Calculated properties

Within r2SCAN meta-GGA, Ga$_2$Sc$_2$Y in P4/mbm is found to have a resistivity times mean free path along worst axis of 48.3 ×10⁻¹⁶ Ω m² and a spin polarisation of current of -15 %.
AsBTa$_4$ in P4/mcc was studied in r2SCAN meta-GGA, where its resistivity times mean free path along worst axis equals 21.2 ×10⁻¹⁶ Ω m².